{"compound": "Ge5 Nb1 Si3 Ti3", "space_group": "P2, monoclinic", "method": "DFT-r2SCAN", "density of states within about 0.4 eV of the Fermi level [states/eV per atom]": 0.295}
{"compound": "K3 Mn2 O8", "space_group": "R-3m, rhombohedral", "system": "neutral Va_O (2-fold site), 26 atoms per supercell", "method": "PBEsol+DMFT", "largest lasting moment of a d shell in the paramagnet [μB]": 2.756, "largest instantaneous moment of a d shell [μB]": 3.027}
{"compound": "Ta2VO6", "space_group": "P42/mnm", "system": "(100) surface, 4.8 Å film", "method": "DFT-HSE06", "remark": "not the ground state", "largest spin moment on one atom [μB]": 2.563}
{"compound": "Al1 Au4 Mg2 Sc1", "space_group": "R-3m, rhombohedral", "system": "neutral Sc_Mg, 32 atoms per supercell", "method": "r2SCAN+SOC", "density of states within about 0.4 eV of the Fermi level [states/eV per atom]": 0.348}
{"compound": "As1 Co1 Fe1", "space_group": "P31m, trigonal", "system": "Ir_Co, on 1 of 9 sublattice sites", "method": "DFT-r2SCAN", "density of states within about 0.4 eV of the Fermi level [states/eV per atom]": 0.670, "spin polarisation near the Fermi level [%]": -34.11, "net spin moment of the cell [μB]": 26.73, "largest spin moment on one atom [μB]": 2.908}
{"compound": "ordered In0.75Ga0.25Sb", "space_group": "P-4m2, tetragonal", "system": "Mg_Ga, on 1 of 4 sublattice sites", "method": "DFT-r2SCAN", "lattice constant a [Å]": 4.600, "lattice constant c [Å]": 12.80, "mean distance from the doped site to its 4 nearest neighbours [Å]": 2.797, "change in volume per atom [%]": 0.323}
{"compound": "TaNbCo3Cu", "space_group": "R3m", "system": "W substituting for Ta, 1 in 4", "method": "DFT-r2SCAN", "density of states within about 0.4 eV of the Fermi level [states/eV per atom]": 1.249}
{"compound": "Hf2 Pt1 S3 Se3", "space_group": "Cm, monoclinic", "system": "nanosheet, 1L nanosheet", "method": "HISS", "calculated smallest direct gap [eV]": 1.985, "hole mass (harmonic mean over directions) [m_e]": 0.351}
{"compound": "Ca2ScTaO6", "space_group": "Fm-3m", "method": "DFT-PBEsol", "calculated band gap [eV]": 3.16}
{"compound": "Cl1 I2 Li2 Tl1", "space_group": "I-42m, tetragonal", "method": "DFT (LDA)", "remark": "doubtful", "hole mass (harmonic mean over directions) [m_e]": 1.203}
{"compound": "Ga1 Na1 O4 Zn2", "space_group": "I-42m, tetragonal", "method": "MACE-MPA-0+D3(BJ) (machine-learned potential)", "formation energy [eV per atom]": -1.80}
{"compound": "TiS2", "space_group": "I41/amd", "system": "As substituting for Ti, 1 in 8", "method": "DFT-HSE06", "calculated gap between filled and empty levels [eV]": 0.000}
{"compound": "ordered Mg0.25Zn0.25Hg0.5Se0.25Te0.75", "space_group": "Pmm2, orthorhombic", "method": "PBEsol+D3(BJ)", "calculated band gap [eV]": 0.24}
{"compound": "In5 Sn1", "space_group": "R32, rhombohedral", "system": "neutral Va_In (next to 9 In and 3 Sn), Sn-rich limit, 24-atom supercell", "method": "OFR2", "remark": "doubtful: it includes the strain energy of another functional's geometry", "formation energy [eV]": 0.29}
{"compound": "ordered Cs1.5Rb0.5S", "space_group": "P-4m2, tetragonal", "system": "Se_S, on 1 of 16 sublattice sites", "method": "DFT (LDA)", "remark": "doubtful: it includes the strain energy of another functional's geometry", "substitution energy [eV]": 0.13}
{"compound": "PuBr3", "space_group": "Cmcm", "system": "sheet, 2 layers", "method": "LDA+U", "ionization energy [eV]": 7.03}